Calculated properties

Formula, Case, Functional, Result
Pt in place of one Al atom in the top plane of the Al(111) surface, -, rev-vdW-DF2, z(Pt) − z(top atoms of clean surface) -0.34 Å; off-centre displacement of the platinum atom 0.34 Å; distance from the platinum atom to its nearest aluminum neighbor 2.59 Å; net Bader charge of Pt -2.60 e; greatest distance moved by a host atom 0.12 Å
"Pt_Rh in RhSi(011) (structure type MnP, Si termination, depth 3.3 Å)", axes b < a < c, rev-vdW-DF2, z(Pt) − z(top atoms of clean surface) -3.29 Å; off-centre displacement of the platinum atom 0.06 Å; distance from the platinum atom to its nearest silicon neighbor 2.43 Å; distance from the platinum atom to its nearest rhodium neighbor 2.82 Å; net Bader charge of Pt -1.13 e; greatest distance moved by a host atom 0.14 Å
Si/Ti-terminated (131) surface of C54-structured TiSi2 containing one Pt-on-Si point defect at a depth of 0.5 Å, axes a < b < c, rev-vdW-DF2, z(Pt) − z(top atoms of clean surface) -0.09 Å; off-centre displacement of the platinum atom 0.47 Å; distance from the platinum atom to its nearest silicon neighbor 2.41 Å; distance from the platinum atom to its nearest titanium neighbor 2.62 Å; net Bader charge of Pt -1.15 e; greatest distance moved by a host atom 0.20 Å
one platinum atom incorporated on the ruthenium sublattice of RuAl at 2.1 Å below the Al/Ru-terminated (110) face, -, rev-vdW-DF2, z(Pt) − z(top atoms of clean surface) -2.13 Å; off-centre displacement of the platinum atom 0.02 Å; distance from the platinum atom to its nearest aluminum neighbor 2.62 Å; distance from the platinum atom to its nearest ruthenium neighbor 2.96 Å; net Bader charge of Pt -2.03 e; greatest distance moved by a host atom 0.07 Å
Pt-doped Mo(110) (one substitutional Pt in the topmost layer), -, rev-vdW-DF2, z(Pt) − z(top atoms of clean surface) -0.01 Å; off-centre displacement of the platinum atom 0.01 Å; distance from the platinum atom to its nearest molybdenum neighbor 2.71 Å; net Bader charge of Pt -1.14 e; greatest distance moved by a host atom 0.09 Å
single platinum solute atom on a substitutional site 4.5 Å below the (111) surface of palladium, -, rev-vdW-DF2, z(Pt) − z(top atoms of clean surface) -4.50 Å; off-centre displacement of the platinum atom 0.01 Å; distance from the platinum atom to its nearest palladium neighbor 2.75 Å; net Bader charge of Pt -0.15 e; greatest distance moved by a host atom 0.02 Å
Pt in place of one Cu atom 3.5 Å below the Al-terminated θ-CuAl2(001) surface, -, rev-vdW-DF2, z(Pt) − z(top atoms of clean surface) -3.39 Å; off-centre displacement of the platinum atom 0.08 Å; distance from the platinum atom to its nearest copper neighbor 2.55 Å; distance from the platinum atom to its nearest aluminum neighbor 2.57 Å; net Bader charge of Pt -3.43 e; greatest distance moved by a host atom 0.24 Å